First-principles data

Task: estimate the r²SCAN result for Zn2SnSiAs4 (I-4).
Answer: rms thermal displacement of As atoms parallel to c at 298 K 0.089 angstrom and rms thermal displacement of As atoms normal to the c axis at 298 K 0.089 angstrom

Task: estimate the PBEsol + spin-orbit coupling result for Y₃Rh₂PdSn₃ (P-62m, #189).
Answer: plasma frequency along the a axis 2.5 eV and ħω_p,c 4.8 eV

Task: estimate the r²SCAN+U result for LuWO4 (P2/c).
Answer: RMS atomic displacement (Lu, a axis, 298 K) 0.063 angstrom, RMS atomic displacement (Lu, b axis, 298 K) 0.063 angstrom, rms thermal displacement of Lu atoms parallel to c at 298 K 0.061 angstrom, RMS atomic displacement (W, a axis, 298 K) 0.053 angstrom, RMS atomic displacement (W, b axis, 298 K) 0.056 angstrom and rms thermal displacement of W atoms parallel to c at 298 K 0.056 angstrom

Task: estimate the r²SCAN + spin-orbit coupling result for positive charge carriers (holes) in ZnSnSbAs (R3m, #160) (remark: The undoped crystal's own electrons and holes change the coefficient by 10 μV/K or more up to 10¹⁹ per cm³ at 300 K, up to 10²⁰ at 600 K and up to 10²⁰ at 900 K, and the second set's often at heavier doping and lower temperature too. Those values, of which some even have their sign reversed, hang on the overlap, and on giving electrons and holes the same relaxation time. r2SCAN can close a real gap. HSE06 gives these bands a gap of 0.24 eV).
Answer: largest ratio of power factor to scattering time at 300 K 4.8 ×10¹⁰ W/(m K² s), largest ratio of power factor to scattering time at 600 K 17 ×10¹⁰ W/(m K² s) and largest ratio of power factor to scattering time at 900 K 30 ×10¹⁰ W/(m K² s)

Q: What does r²SCAN give for Sr₃(BO₃)P (P6₃/mmc, #194) (at 600 kelvin)?
A: The phonon frequency at which cumulative κ_lat reaches 50% of the total is 52 cm-1 and the phonon frequency at which cumulative κ_lat reaches 90% of the total is 174 cm-1.

Q: What does r²SCAN give for Cs₂RuO₄ (Pnma, #62)?
A: The root-mean-square displacement of Cs along one axis at 298 K is 0.159 angstrom, the root-mean-square displacement of Ru along one axis at 298 K is 0.129 angstrom and the root-mean-square displacement of O along one axis at 298 K is 0.192 angstrom.

Q: What does r²SCAN give for pyrochlore Y₂Hf₂O₇ (Fd-3m, #227)?
A: The peak center of the strongest Raman line is 311 cm-1, the percentage contribution of the strongest mode to the total integrated Raman intensity is 58, the Raman scattering efficiency S of the strongest mode is 170 ×10⁻⁹ per cm per sr, the sum of the scattering efficiencies of all Raman lines is 290 ×10⁻⁹ per cm per sr and the mean optical dielectric constant is 4.20.

Q: What does r²SCAN give for Cu₃VSeS₃ (R3m, #160)?
A: The Cu phonon band center is 143 cm-1, the V phonon band center is 316 cm-1, the Se phonon band center is 165 cm-1 and the S phonon band center is 285 cm-1.